Calculated properties

We ran DFT-PBEsol on MgPb2SeTe2 [P-3m1, No. 164] and found that its calculated smallest direct gap is 0.661 eV.
When Zn2ScAu [Fm-3m, No. 225] (with the lattice vectors of AuAgZn2) is calculated with DFT-PBEsol, the calculated electronic band gap is 0.0 eV.
We ran DFT-PBE on MoReO6 [P4/mmm, No. 123] and found that its average DOS within approximately ±0.2 eV of the Fermi level is 0.162 states/eV per atom.
We ran DFT-PBEsol on CsGeI3 (cesium triiodogermanate) [P4/mbm, No. 127] and found that its calculated smallest direct gap is 0.587 eV. As measured, CsGeI3 (R3m) has a band gap of 1.6 eV.
We ran DFT-PBE on HfSiO4 [P-4m2] and found that its minimum optical phonon frequency ω_min at the Γ point (imaginary modes negative) is -44.45 cm^-1.
We ran PET-OMAD-S (machine-learned potential) on NbVLi2O6 [R-3, No. 148] and found that its bulk modulus is 144 GPa.
We ran DFT (LDA) on AlGa4InP6 [R3, No. 146] and found that its harmonic average of the effective mass of holes over crystal directions is 0.262 m₀.
When 2H-tungsten(IV) selenide is calculated with GLLB-SC, the calculated smallest direct gap is 1.786 eV. As measured, it has a smallest direct gap of 1.78 eV (2H, single crystal, 117 K, A exciton series limit, n = 2 to 5, thickness above 200 nm, exciton absorption series).